Relaxed structures from a DFT study of an adlayer of CO on Al-terminated D023-ZrAl3(110)

They can include metastable forms and reference structures, such as a clean host or a free molecule. Learned potentials proposed many of the starting structures, and made any amorphous part.

A slab (Al66C6O6Zr18), relaxed in rev-vdW-DF2 with the first 48 atoms held:
96
Lattice="12.1265 0 0 -0.2084 12.1247 0 0 0 25" pbc="T T F"
Al 6.063 0 6
Al 0.993 1.01 6
Al 8.05 2.021 6
Al 2.979 3.031 6
Al 10.036 4.042 6
Al 4.966 5.052 6
Al -0.104 6.062 6
Al 6.952 7.073 6
Al 1.882 8.083 6
Al 8.938 9.094 6
Al 3.869 10.104 6
Al 10.925 11.114 6
Al 3.529 0.505 7.417
Zr 10.662 1.439 7.417
Zr 5.437 2.602 7.417
Al 0.444 3.537 7.417
Al 7.502 4.546 7.417
Zr 2.508 5.481 7.417
Zr 9.41 6.644 7.417
Al 4.416 7.579 7.417
Al 11.474 8.588 7.417
Zr 6.481 9.523 7.417
Zr 1.256 10.685 7.417
Al 8.389 11.62 7.417
Al 6.063 0 8.834
Al 0.993 1.01 8.834
Al 8.05 2.021 8.834
Al 2.979 3.031 8.834
Al 10.036 4.042 8.834
Al 4.966 5.052 8.834
Al -0.104 6.062 8.834
Al 6.952 7.073 8.834
Al 1.882 8.083 8.834
Al 8.938 9.094 8.834
Al 3.869 10.104 8.834
Al 10.925 11.114 8.834
Zr 3.451 0.581 10.25
Al 10.584 1.516 10.25
Al 5.515 2.525 10.25
Zr 0.522 3.46 10.25
Zr 7.423 4.623 10.25
Al 2.43 5.558 10.25
Al 9.488 6.567 10.25
Zr 4.495 7.502 10.25
Zr 11.396 8.665 10.25
Al 6.403 9.599 10.25
Al 1.334 10.608 10.25
Zr 8.467 11.543 10.25
Al 8.04 2.022 11.586
Al 10.024 4.046 11.575
Al -0.104 6.058 11.588
Al 1.882 8.068 11.596
Al 3.873 10.102 11.588
Al 5.861 12.123 11.588
Al 1.009 1.02 11.726
Al 2.969 3.021 11.696
Al 4.986 5.072 11.725
Al 6.935 7.064 11.733
Al 8.954 9.108 11.722
Al 10.9 11.1 11.731
Zr 1.253 10.659 13.041
Al 3.5 0.47 13.236
Zr 10.654 1.47 13.156
Zr 5.367 2.639 13.231
Al 0.455 3.523 13.24
Zr 2.56 5.434 13.236
Zr 9.396 6.677 13.208
Al 4.435 7.57 13.239
Zr 6.502 9.519 13.209
Al 7.498 4.55 13.254
Al 11.476 8.614 13.284
Al 8.435 11.615 13.331
Al 6.035 0.008 14.244
Al 10.065 4.063 14.227
Al 8.018 2.022 14.33
Al -0.077 6.065 14.26
Al 1.873 8.112 14.271
Al 3.808 10.107 14.264
Al 1.054 0.925 14.538
Al 2.805 2.855 14.484
Al 5.101 5.171 14.533
Al 6.877 7.01 14.528
Al 9.068 9.212 14.536
Al 10.964 11.04 14.562
C 10.931 1.761 15.318
C 5.108 2.722 15.415
C 2.67 5.283 15.437
C 9.347 6.598 15.419
C 6.446 9.507 15.421
C 8.008 1.926 16.335
O 11.039 1.899 16.489
O 5.039 2.7 16.597
O 2.668 5.258 16.616
O 9.363 6.529 16.593
O 6.392 9.535 16.595
O 7.988 1.843 17.476

A slab (Al66C6O6Zr18), relaxed in rev-vdW-DF2 with the first 48 atoms held:
96
Lattice="12.1265 0 0 -0.2084 12.1247 0 0 0 25" pbc="T T F"
Al 6.063 0 6
Al 0.993 1.01 6
Al 8.05 2.021 6
Al 2.979 3.031 6
Al 10.036 4.042 6
Al 4.966 5.052 6
Al -0.104 6.062 6
Al 6.952 7.073 6
Al 1.882 8.083 6
Al 8.938 9.094 6
Al 3.869 10.104 6
Al 10.925 11.114 6
Al 3.529 0.505 7.417
Zr 10.662 1.439 7.417
Zr 5.437 2.602 7.417
Al 0.444 3.537 7.417
Al 7.502 4.546 7.417
Zr 2.508 5.481 7.417
Zr 9.41 6.644 7.417
Al 4.416 7.579 7.417
Al 11.474 8.588 7.417
Zr 6.481 9.523 7.417
Zr 1.256 10.685 7.417
Al 8.389 11.62 7.417
Al 6.063 0 8.834
Al 0.993 1.01 8.834
Al 8.05 2.021 8.834
Al 2.979 3.031 8.834
Al 10.036 4.042 8.834
Al 4.966 5.052 8.834
Al -0.104 6.062 8.834
Al 6.952 7.073 8.834
Al 1.882 8.083 8.834
Al 8.938 9.094 8.834
Al 3.869 10.104 8.834
Al 10.925 11.114 8.834
Zr 3.451 0.581 10.25
Al 10.584 1.516 10.25
Al 5.515 2.525 10.25
Zr 0.522 3.46 10.25
Zr 7.423 4.623 10.25
Al 2.43 5.558 10.25
Al 9.488 6.567 10.25
Zr 4.495 7.502 10.25
Zr 11.396 8.665 10.25
Al 6.403 9.599 10.25
Al 1.334 10.608 10.25
Zr 8.467 11.543 10.25
Al 8.052 2.025 11.578
Al 10.03 4.043 11.578
Al 12.012 6.059 11.586
Al 1.87 8.081 11.573
Al 3.881 10.098 11.593
Al 5.861 12.118 11.594
Al 0.995 1.017 11.707
Al 2.968 3.031 11.683
Al 4.983 5.071 11.732
Al 6.943 7.069 11.702
Al 8.955 9.11 11.717
Al 10.904 11.1 11.737
Zr 1.275 10.678 13.043
Zr 5.42 2.587 13.051
Zr 10.646 1.466 13.166
Al 7.48 4.513 13.239
Zr 2.518 5.517 13.196
Zr 9.357 6.685 13.226
Al 4.449 7.571 13.203
Zr 6.529 9.493 13.243
Al 3.501 0.531 13.34
Al 11.485 8.606 13.267
Al 8.443 11.6 13.292
Al 0.513 3.49 13.386
Al 7.969 2.013 14.244
Al 10.024 4.052 14.222
Al 1.884 8.148 14.232
Al 6.038 0.028 14.263
Al 11.987 6.051 14.321
Al 3.845 10.127 14.264
Al 1.072 0.957 14.503
Al 5.053 4.978 14.546
Al 6.794 6.916 14.48
Al 9.105 9.233 14.524
Al 3.002 2.958 14.585
Al 10.986 11.047 14.562
C 2.9 6.034 15.297
C 10.647 1.551 15.377
C 9.141 6.728 15.416
C 6.573 9.382 15.452
C -0.059 5.875 16.313
O 3.052 6.275 16.449
C 2.556 3.114 16.518
O 10.639 1.602 16.552
O 9.094 6.693 16.597
O 6.555 9.368 16.628
O 0.016 5.72 17.445
O 2.235 3.182 17.619

A slab (Al66C9O9Zr18), relaxed in rev-vdW-DF2 with the first 48 atoms held:
102
Lattice="12.1265 0 0 -0.2084 12.1247 0 0 0 25" pbc="T T F"
Al 6.063 0 6
Al 0.993 1.01 6
Al 8.05 2.021 6
Al 2.979 3.031 6
Al 10.036 4.042 6
Al 4.966 5.052 6
Al -0.104 6.062 6
Al 6.952 7.073 6
Al 1.882 8.083 6
Al 8.938 9.094 6
Al 3.869 10.104 6
Al 10.925 11.114 6
Al 3.529 0.505 7.417
Zr 10.662 1.439 7.417
Zr 5.437 2.602 7.417
Al 0.444 3.537 7.417
Al 7.502 4.546 7.417
Zr 2.508 5.481 7.417
Zr 9.41 6.644 7.417
Al 4.416 7.579 7.417
Al 11.474 8.588 7.417
Zr 6.481 9.523 7.417
Zr 1.256 10.685 7.417
Al 8.389 11.62 7.417
Al 6.063 0 8.834
Al 0.993 1.01 8.834
Al 8.05 2.021 8.834
Al 2.979 3.031 8.834
Al 10.036 4.042 8.834
Al 4.966 5.052 8.834
Al -0.104 6.062 8.834
Al 6.952 7.073 8.834
Al 1.882 8.083 8.834
Al 8.938 9.094 8.834
Al 3.869 10.104 8.834
Al 10.925 11.114 8.834
Zr 3.451 0.581 10.25
Al 10.584 1.516 10.25
Al 5.515 2.525 10.25
Zr 0.522 3.46 10.25
Zr 7.423 4.623 10.25
Al 2.43 5.558 10.25
Al 9.488 6.567 10.25
Zr 4.495 7.502 10.25
Zr 11.396 8.665 10.25
Al 6.403 9.599 10.25
Al 1.334 10.608 10.25
Zr 8.467 11.543 10.25
Al 6.068 0 11.585
Al 8.05 2.02 11.58
Al 10.036 4.047 11.578
Al -0.101 6.063 11.583
Al 1.874 8.08 11.591
Al 3.864 10.108 11.584
Al 1.002 1.019 11.711
Al 2.962 3.011 11.703
Al 4.987 5.059 11.701
Al 6.945 7.065 11.695
Al 8.962 9.114 11.72
Al 10.903 11.098 11.726
Al 3.524 0.475 13.236
Zr 10.672 1.438 13.176
Zr 5.372 2.641 13.234
Al 0.438 3.547 13.22
Al 7.52 4.521 13.195
Zr 2.565 5.424 13.209
Zr 9.389 6.671 13.188
Al 4.425 7.573 13.209
Zr 6.513 9.502 13.189
Zr 1.226 10.691 13.176
Al 11.467 8.596 13.29
Al 8.401 11.617 13.296
Al 10.044 4.061 14.233
Al 8.037 2.036 14.331
Al -0.08 6.066 14.339
Al 1.923 8.063 14.26
Al 3.862 10.057 14.251
Al 5.822 12.114 14.334
Al 1.055 1.065 14.487
Al 2.824 2.893 14.502
Al 5.114 5.172 14.482
Al 6.875 6.988 14.453
Al 9.046 9.194 14.542
Al 10.836 11.045 14.542
C 10.898 1.646 15.357
C 5.095 2.886 15.396
C 2.848 5.302 15.384
C 9.104 6.475 15.362
C 6.414 9.234 15.37
C 1.323 10.736 15.385
C 5.965 0.001 16.341
C 8.063 2.455 16.291
C -0.095 5.967 16.345
O 10.972 1.769 16.531
O 9.007 6.347 16.534
O 6.325 9.146 16.547
O 5.013 2.942 16.584
O 2.921 5.306 16.569
O 1.401 10.727 16.559
O 8.011 2.736 17.4
O 5.901 0.037 17.483
O -0.09 5.895 17.486

A slab (Al66C9O9Zr18), relaxed in rev-vdW-DF2 with the first 48 atoms held:
102
Lattice="12.1265 0 0 -0.2084 12.1247 0 0 0 25" pbc="T T F"
Al 6.063 0 6
Al 0.993 1.01 6
Al 8.05 2.021 6
Al 2.979 3.031 6
Al 10.036 4.042 6
Al 4.966 5.052 6
Al -0.104 6.062 6
Al 6.952 7.073 6
Al 1.882 8.083 6
Al 8.938 9.094 6
Al 3.869 10.104 6
Al 10.925 11.114 6
Al 3.529 0.505 7.417
Zr 10.662 1.439 7.417
Zr 5.437 2.602 7.417
Al 0.444 3.537 7.417
Al 7.502 4.546 7.417
Zr 2.508 5.481 7.417
Zr 9.41 6.644 7.417
Al 4.416 7.579 7.417
Al 11.474 8.588 7.417
Zr 6.481 9.523 7.417
Zr 1.256 10.685 7.417
Al 8.389 11.62 7.417
Al 6.063 0 8.834
Al 0.993 1.01 8.834
Al 8.05 2.021 8.834
Al 2.979 3.031 8.834
Al 10.036 4.042 8.834
Al 4.966 5.052 8.834
Al -0.104 6.062 8.834
Al 6.952 7.073 8.834
Al 1.882 8.083 8.834
Al 8.938 9.094 8.834
Al 3.869 10.104 8.834
Al 10.925 11.114 8.834
Zr 3.451 0.581 10.25
Al 10.584 1.516 10.25
Al 5.515 2.525 10.25
Zr 0.522 3.46 10.25
Zr 7.423 4.623 10.25
Al 2.43 5.558 10.25
Al 9.488 6.567 10.25
Zr 4.495 7.502 10.25
Zr 11.396 8.665 10.25
Al 6.403 9.599 10.25
Al 1.334 10.608 10.25
Zr 8.467 11.543 10.25
Al 6.075 0.006 11.589
Al 8.054 2.026 11.578
Al 10.033 4.046 11.58
Al 12.021 6.065 11.582
Al 1.874 8.072 11.584
Al 3.868 10.107 11.585
Al 1.004 1.016 11.728
Al 2.963 3.015 11.689
Al 4.973 5.055 11.671
Al 6.961 7.091 11.656
Al 8.957 9.112 11.715
Al 10.899 11.092 11.731
Zr 1.246 10.653 13.036
Zr 10.641 1.449 13.141
Al 3.486 0.455 13.219
Zr 5.358 2.609 13.23
Al 0.424 3.507 13.238
Al 7.484 4.524 13.229
Zr 2.536 5.423 13.235
Zr 9.396 6.659 13.173
Al 4.415 7.552 13.235
Zr 6.48 9.513 13.195
Al 11.474 8.598 13.288
Al 8.429 11.592 13.342
Al 10.038 4.056 14.231
Al 6.023 0.004 14.326
Al 8.046 2.025 14.317
Al -0.088 6.057 14.333
Al 1.89 8.122 14.251
Al 3.806 10.104 14.257
Al 6.895 7.009 14.36
Al 1.048 0.924 14.536
Al 2.79 2.85 14.463
Al 5.066 5.135 14.519
Al 9.067 9.198 14.538
Al 10.964 11.029 14.568
C 10.82 1.637 15.327
C 9.045 6.379 15.33
C 6.201 9.13 15.345
C 5.006 2.459 15.384
C 2.474 5.168 15.415
C 8.035 2.651 16.211
C 11.947 6.455 16.302
C 6.19 12.014 16.303
C 5.45 5.421 16.438
O 10.883 1.734 16.503
O 8.89 6.219 16.493
O 6.045 8.952 16.505
O 4.872 2.345 16.558
O 2.387 5.083 16.591
O 7.924 3.033 17.289
O 11.822 6.759 17.399
O 6.472 11.861 17.402
O 5.717 5.601 17.54

A slab (Al66C9O9Zr18), relaxed in rev-vdW-DF2 with the first 48 atoms held:
102
Lattice="12.1265 0 0 -0.2084 12.1247 0 0 0 25" pbc="T T F"
Al 6.063 0 6
Al 0.993 1.01 6
Al 8.05 2.021 6
Al 2.979 3.031 6
Al 10.036 4.042 6
Al 4.966 5.052 6
Al -0.104 6.062 6
Al 6.952 7.073 6
Al 1.882 8.083 6
Al 8.938 9.094 6
Al 3.869 10.104 6
Al 10.925 11.114 6
Al 3.529 0.505 7.417
Zr 10.662 1.439 7.417
Zr 5.437 2.602 7.417
Al 0.444 3.537 7.417
Al 7.502 4.546 7.417
Zr 2.508 5.481 7.417
Zr 9.41 6.644 7.417
Al 4.416 7.579 7.417
Al 11.474 8.588 7.417
Zr 6.481 9.523 7.417
Zr 1.256 10.685 7.417
Al 8.389 11.62 7.417
Al 6.063 0 8.834
Al 0.993 1.01 8.834
Al 8.05 2.021 8.834
Al 2.979 3.031 8.834
Al 10.036 4.042 8.834
Al 4.966 5.052 8.834
Al -0.104 6.062 8.834
Al 6.952 7.073 8.834
Al 1.882 8.083 8.834
Al 8.938 9.094 8.834
Al 3.869 10.104 8.834
Al 10.925 11.114 8.834
Zr 3.451 0.581 10.25
Al 10.584 1.516 10.25
Al 5.515 2.525 10.25
Zr 0.522 3.46 10.25
Zr 7.423 4.623 10.25
Al 2.43 5.558 10.25
Al 9.488 6.567 10.25
Zr 4.495 7.502 10.25
Zr 11.396 8.665 10.25
Al 6.403 9.599 10.25
Al 1.334 10.608 10.25
Zr 8.467 11.543 10.25
Al 6.065 0.006 11.585
Al 8.046 2.019 11.594
Al 10.046 4.04 11.573
Al -0.098 6.064 11.585
Al 1.881 8.079 11.593
Al 3.867 10.114 11.574
Al 1.006 1.022 11.723
Al 2.954 3.005 11.71
Al 4.978 5.064 11.697
Al 6.941 7.061 11.701
Al 8.948 9.102 11.673
Al 10.927 11.116 11.684
Zr 10.659 1.428 13.169
Zr 5.367 2.648 13.214
Al 7.489 4.54 13.187
Zr 2.556 5.413 13.213
Zr 9.391 6.654 13.196
Al 4.412 7.568 13.188
Zr 6.495 9.505 13.197
Zr 1.243 10.679 13.168
Al 3.506 0.5 13.255
Al 0.442 3.514 13.255
Al 11.474 8.578 13.313
Al 8.38 11.623 13.315
Al 10.011 4.041 14.234
Al 3.87 10.079 14.236
Al 6.049 0.035 14.339
Al 8.023 2.067 14.262
Al -0.068 6.047 14.339
Al 1.928 8.058 14.261
Al 10.865 11.054 14.439
Al 1.048 1.062 14.522
Al 2.837 2.886 14.527
Al 5.097 5.186 14.472
Al 6.879 6.997 14.453
Al 9.019 9.178 14.548
C 9.069 6.274 15.337
C 6.145 9.184 15.343
C 10.597 1.414 15.381
C 5.254 2.905 15.396
C 2.806 5.307 15.397
C 1.203 10.586 15.379
C 6.369 0.039 16.317
C -0.079 6.394 16.311
O 8.953 6.081 16.5
O 5.965 9.068 16.508
C 9.176 9.269 16.526
O 10.538 1.42 16.556
O 5.267 2.96 16.581
O 2.855 5.322 16.582
O 1.198 10.513 16.553
O 6.599 0.015 17.439
O 12.006 6.644 17.428
O 9.321 9.347 17.661

A slab (Al66C9O9Zr18), relaxed in rev-vdW-DF2 with the first 48 atoms held:
102
Lattice="12.1265 0 0 -0.2084 12.1247 0 0 0 25" pbc="T T F"
Al 6.063 0 6
Al 0.993 1.01 6
Al 8.05 2.021 6
Al 2.979 3.031 6
Al 10.036 4.042 6
Al 4.966 5.052 6
Al -0.104 6.062 6
Al 6.952 7.073 6
Al 1.882 8.083 6
Al 8.938 9.094 6
Al 3.869 10.104 6
Al 10.925 11.114 6
Al 3.529 0.505 7.417
Zr 10.662 1.439 7.417
Zr 5.437 2.602 7.417
Al 0.444 3.537 7.417
Al 7.502 4.546 7.417
Zr 2.508 5.481 7.417
Zr 9.41 6.644 7.417
Al 4.416 7.579 7.417
Al 11.474 8.588 7.417
Zr 6.481 9.523 7.417
Zr 1.256 10.685 7.417
Al 8.389 11.62 7.417
Al 6.063 0 8.834
Al 0.993 1.01 8.834
Al 8.05 2.021 8.834
Al 2.979 3.031 8.834
Al 10.036 4.042 8.834
Al 4.966 5.052 8.834
Al -0.104 6.062 8.834
Al 6.952 7.073 8.834
Al 1.882 8.083 8.834
Al 8.938 9.094 8.834
Al 3.869 10.104 8.834
Al 10.925 11.114 8.834
Zr 3.451 0.581 10.25
Al 10.584 1.516 10.25
Al 5.515 2.525 10.25
Zr 0.522 3.46 10.25
Zr 7.423 4.623 10.25
Al 2.43 5.558 10.25
Al 9.488 6.567 10.25
Zr 4.495 7.502 10.25
Zr 11.396 8.665 10.25
Al 6.403 9.599 10.25
Al 1.334 10.608 10.25
Zr 8.467 11.543 10.25
Al 6.069 0.001 11.581
Al 8.053 2.031 11.576
Al 10.051 4.036 11.584
Al -0.102 6.064 11.57
Al 1.892 8.084 11.582
Al 3.857 10.108 11.593
Al 1.001 1.02 11.674
Al 2.993 3.036 11.673
Al 4.969 5.059 11.66
Al 6.949 7.063 11.703
Al 8.948 9.108 11.718
Al 10.913 11.095 11.697
Zr 6.458 9.534 13.024
Zr 9.444 6.635 13.142
Al 3.518 0.514 13.243
Zr 10.671 1.366 13.216
Zr 5.438 2.62 13.208
Al 0.436 3.498 13.234
Zr 2.515 5.47 13.182
Al 11.457 8.588 13.234
Zr 1.216 10.719 13.23
Al 8.367 11.577 13.208
Al 4.433 7.592 13.318
Al 7.476 4.619 13.392
Al 8.068 2.014 14.227
Al -0.082 6.07 14.21
Al 10.046 4.036 14.324
Al 1.892 8.12 14.333
Al 3.928 10.128 14.262
Al 5.901 12.084 14.256
Al 2.924 2.971 14.388
Al 1.078 1.11 14.526
Al 5.043 5.176 14.537
Al 6.899 7.144 14.497
Al 8.868 9.17 14.525
Al 10.778 10.941 14.476
C 2.09 5.091 15.305
C 9.658 6.859 15.32
C 10.366 1.037 15.367
C 5.169 2.293 15.372
C 1.034 10.648 15.417
C 10.53 4.035 16.264
C 2.38 8.003 16.273
O 10.189 0.926 16.532
C 1.232 1.515 16.458
O 5.062 2.118 16.534
O 1.885 4.932 16.464
C 5.093 5.286 16.52
O 9.759 6.941 16.495
O 0.989 10.564 16.594
O 2.744 7.845 17.349
O 10.854 3.972 17.362
O 1.315 1.824 17.561
O 5.139 5.406 17.661

A slab (Al66C12O12Zr18), relaxed in rev-vdW-DF2 with the first 48 atoms held:
108
Lattice="12.1265 0 0 -0.2084 12.1247 0 0 0 25" pbc="T T F"
Al 6.063 0 6
Al 0.993 1.01 6
Al 8.05 2.021 6
Al 2.979 3.031 6
Al 10.036 4.042 6
Al 4.966 5.052 6
Al -0.104 6.062 6
Al 6.952 7.073 6
Al 1.882 8.083 6
Al 8.938 9.094 6
Al 3.869 10.104 6
Al 10.925 11.114 6
Al 3.529 0.505 7.417
Zr 10.662 1.439 7.417
Zr 5.437 2.602 7.417
Al 0.444 3.537 7.417
Al 7.502 4.546 7.417
Zr 2.508 5.481 7.417
Zr 9.41 6.644 7.417
Al 4.416 7.579 7.417
Al 11.474 8.588 7.417
Zr 6.481 9.523 7.417
Zr 1.256 10.685 7.417
Al 8.389 11.62 7.417
Al 6.063 0 8.834
Al 0.993 1.01 8.834
Al 8.05 2.021 8.834
Al 2.979 3.031 8.834
Al 10.036 4.042 8.834
Al 4.966 5.052 8.834
Al -0.104 6.062 8.834
Al 6.952 7.073 8.834
Al 1.882 8.083 8.834
Al 8.938 9.094 8.834
Al 3.869 10.104 8.834
Al 10.925 11.114 8.834
Zr 3.451 0.581 10.25
Al 10.584 1.516 10.25
Al 5.515 2.525 10.25
Zr 0.522 3.46 10.25
Zr 7.423 4.623 10.25
Al 2.43 5.558 10.25
Al 9.488 6.567 10.25
Zr 4.495 7.502 10.25
Zr 11.396 8.665 10.25
Al 6.403 9.599 10.25
Al 1.334 10.608 10.25
Zr 8.467 11.543 10.25
Al 8.05 2.029 11.585
Al 10.05 4.04 11.581
Al -0.104 6.071 11.584
Al 1.895 8.082 11.58
Al 3.869 10.113 11.584
Al 5.869 12.123 11.581
Al 0.995 1.022 11.654
Al 2.985 3.033 11.659
Al 4.968 5.064 11.654
Al 6.958 7.075 11.659
Al 8.941 9.105 11.654
Al 10.931 11.116 11.658
Zr 10.656 1.408 13.174
Zr 5.415 2.621 13.187
Al 0.419 3.515 13.232
Zr 2.501 5.45 13.174
Zr 9.387 6.663 13.188
Al 4.391 7.556 13.234
Zr 6.474 9.492 13.174
Zr 1.232 10.705 13.188
Al 8.363 11.599 13.232
Al 3.516 0.505 13.267
Al 7.49 4.546 13.267
Al 11.463 8.587 13.266
Al 8.067 2.043 14.245
Al -0.087 6.085 14.244
Al 3.885 10.127 14.245
Al 6.081 0.028 14.341
Al 10.056 4.069 14.34
Al 1.903 8.112 14.34
Al 2.903 2.95 14.377
Al 6.874 6.991 14.377
Al 10.846 11.032 14.375
Al 1.053 1.103 14.499
Al 5.026 5.143 14.499
Al 8.998 9.185 14.499
C 10.292 1.041 15.31
C 2.129 5.082 15.308
C 6.106 9.126 15.31
C 5.151 2.483 15.358
C 9.12 6.521 15.358
C 0.958 10.564 15.357
C 10.602 3.993 16.265
C 2.432 8.035 16.27
C 6.431 12.082 16.262
O 10.108 0.889 16.472
C 1.199 1.408 16.453
O 5.054 2.378 16.534
O 1.941 4.929 16.47
C 5.148 5.457 16.454
O 9.022 6.414 16.534
O 5.919 8.975 16.472
C 9.138 9.492 16.453
O 0.857 10.457 16.532
O 10.978 3.851 17.339
O 2.796 7.896 17.348
O 6.811 11.944 17.335
O 1.298 1.656 17.569
O 5.227 5.718 17.569
O 9.233 9.744 17.569

A slab (Al66C12O12Zr18), relaxed in rev-vdW-DF2 with the first 48 atoms held:
108
Lattice="12.1265 0 0 -0.2084 12.1247 0 0 0 25" pbc="T T F"
Al 6.063 0 6
Al 0.993 1.01 6
Al 8.05 2.021 6
Al 2.979 3.031 6
Al 10.036 4.042 6
Al 4.966 5.052 6
Al -0.104 6.062 6
Al 6.952 7.073 6
Al 1.882 8.083 6
Al 8.938 9.094 6
Al 3.869 10.104 6
Al 10.925 11.114 6
Al 3.529 0.505 7.417
Zr 10.662 1.439 7.417
Zr 5.437 2.602 7.417
Al 0.444 3.537 7.417
Al 7.502 4.546 7.417
Zr 2.508 5.481 7.417
Zr 9.41 6.644 7.417
Al 4.416 7.579 7.417
Al 11.474 8.588 7.417
Zr 6.481 9.523 7.417
Zr 1.256 10.685 7.417
Al 8.389 11.62 7.417
Al 6.063 0 8.834
Al 0.993 1.01 8.834
Al 8.05 2.021 8.834
Al 2.979 3.031 8.834
Al 10.036 4.042 8.834
Al 4.966 5.052 8.834
Al -0.104 6.062 8.834
Al 6.952 7.073 8.834
Al 1.882 8.083 8.834
Al 8.938 9.094 8.834
Al 3.869 10.104 8.834
Al 10.925 11.114 8.834
Zr 3.451 0.581 10.25
Al 10.584 1.516 10.25
Al 5.515 2.525 10.25
Zr 0.522 3.46 10.25
Zr 7.423 4.623 10.25
Al 2.43 5.558 10.25
Al 9.488 6.567 10.25
Zr 4.495 7.502 10.25
Zr 11.396 8.665 10.25
Al 6.403 9.599 10.25
Al 1.334 10.608 10.25
Zr 8.467 11.543 10.25
Al 8.049 2.026 11.578
Al 10.041 4.042 11.585
Al -0.105 6.075 11.577
Al 1.883 8.094 11.578
Al 3.87 10.11 11.58
Al 5.861 12.114 11.587
Al 0.999 1.014 11.663
Al 2.984 3.041 11.653
Al 4.973 5.054 11.658
Al 6.956 7.074 11.656
Al 8.962 9.104 11.702
Al 10.907 11.105 11.694
Al 3.501 0.475 13.241
Zr 10.675 1.407 13.21
Zr 5.398 2.578 13.17
Zr 2.509 5.469 13.176
Zr 9.366 6.656 13.195
Al 11.465 8.563 13.173
Zr 6.515 9.477 13.181
Zr 1.211 10.697 13.19
Al 8.381 11.603 13.2
Al 0.416 3.538 13.258
Al 7.473 4.512 13.278
Al 4.411 7.57 13.282
Al 1.902 8.115 14.241
Al 5.878 12.105 14.244
Al 8.051 1.99 14.333
Al 10.02 4.066 14.328
Al -0.09 6.111 14.332
Al 3.898 10.114 14.341
Al 2.888 2.965 14.365
Al 6.841 6.966 14.391
Al 1.075 1.096 14.515
Al 5.022 5.097 14.501
Al 9.06 9.183 14.486
Al 10.818 11.01 14.454
C 4.988 2.174 15.291
C 2.338 5.193 15.345
C 0.889 10.355 15.339
C 10.514 1.072 15.365
C 9.052 6.672 15.364
C 6.682 9.305 15.364
C -0.085 6.83 16.198
C 7.863 2.317 16.306
C 10.544 4.031 16.263
C 3.88 10.527 16.299
O 4.798 1.971 16.447
O 10.398 0.941 16.54
C 1.381 1.239 16.468
O 2.23 5.086 16.521
C 5.352 5.16 16.455
O 8.932 6.619 16.546
O 6.686 9.263 16.55
O 0.779 10.182 16.505
O 11.91 7.256 17.256
O 7.668 2.561 17.408
O 10.866 3.916 17.358
O 3.819 10.816 17.406
O 1.636 1.326 17.584
O 5.638 5.194 17.566

A slab (Al66C12O12Zr18), relaxed in rev-vdW-DF2 with the first 48 atoms held:
108
Lattice="12.1265 0 0 -0.2084 12.1247 0 0 0 25" pbc="T T F"
Al 6.063 0 6
Al 0.993 1.01 6
Al 8.05 2.021 6
Al 2.979 3.031 6
Al 10.036 4.042 6
Al 4.966 5.052 6
Al -0.104 6.062 6
Al 6.952 7.073 6
Al 1.882 8.083 6
Al 8.938 9.094 6
Al 3.869 10.104 6
Al 10.925 11.114 6
Al 3.529 0.505 7.417
Zr 10.662 1.439 7.417
Zr 5.437 2.602 7.417
Al 0.444 3.537 7.417
Al 7.502 4.546 7.417
Zr 2.508 5.481 7.417
Zr 9.41 6.644 7.417
Al 4.416 7.579 7.417
Al 11.474 8.588 7.417
Zr 6.481 9.523 7.417
Zr 1.256 10.685 7.417
Al 8.389 11.62 7.417
Al 6.063 0 8.834
Al 0.993 1.01 8.834
Al 8.05 2.021 8.834
Al 2.979 3.031 8.834
Al 10.036 4.042 8.834
Al 4.966 5.052 8.834
Al -0.104 6.062 8.834
Al 6.952 7.073 8.834
Al 1.882 8.083 8.834
Al 8.938 9.094 8.834
Al 3.869 10.104 8.834
Al 10.925 11.114 8.834
Zr 3.451 0.581 10.25
Al 10.584 1.516 10.25
Al 5.515 2.525 10.25
Zr 0.522 3.46 10.25
Zr 7.423 4.623 10.25
Al 2.43 5.558 10.25
Al 9.488 6.567 10.25
Zr 4.495 7.502 10.25
Zr 11.396 8.665 10.25
Al 6.403 9.599 10.25
Al 1.334 10.608 10.25
Zr 8.467 11.543 10.25
Al 6.064 0.004 11.584
Al 8.05 2.029 11.584
Al 10.045 4.038 11.581
Al -0.1 6.064 11.584
Al 1.89 8.084 11.584
Al 3.864 10.112 11.581
Al 10.933 11.123 11.644
Al 1.012 1.03 11.699
Al 2.966 3.018 11.693
Al 4.969 5.055 11.666
Al 6.954 7.074 11.656
Al 8.944 9.099 11.654
Al 3.528 0.483 13.184
Zr 10.689 1.404 13.19
Zr 5.402 2.606 13.183
Al 0.422 3.536 13.183
Zr 2.513 5.446 13.183
Zr 9.367 6.636 13.18
Zr 6.474 9.479 13.181
Zr 1.22 10.712 13.19
Al 7.482 4.509 13.279
Al 4.38 7.559 13.281
Al 11.45 8.572 13.256
Al 8.374 11.595 13.256
Al 6.088 0.01 14.252
Al 8.069 1.984 14.335
Al 10.073 4.054 14.331
Al -0.094 6.087 14.252
Al 1.846 8.102 14.335
Al 3.88 10.142 14.332
Al 6.852 6.97 14.377
Al 10.821 11.009 14.358
Al 1.106 1.127 14.483
Al 2.889 2.939 14.452
Al 5.028 5.115 14.523
Al 8.995 9.15 14.49
C 5.077 2.256 15.331
C 2.174 5.117 15.332
C 9.068 6.46 15.345
C 6.308 9.178 15.346
C 10.749 1.073 15.353
C 0.886 10.775 15.353
C 10.762 4.061 16.211
C 3.871 10.816 16.218
C 8.013 2.319 16.312
C 2.152 8.052 16.317
C 9.287 9.442 16.426
O 10.713 0.93 16.534
O 4.956 2.081 16.496
O 2.004 4.993 16.498
C 5.222 5.305 16.485
O 8.954 6.338 16.519
O 6.189 9.063 16.52
O 0.743 10.739 16.534
O 11.19 3.929 17.268
O 3.731 11.235 17.277
O 7.93 2.545 17.432
O 2.36 7.977 17.44
O 9.496 9.649 17.536
O 5.375 5.456 17.613
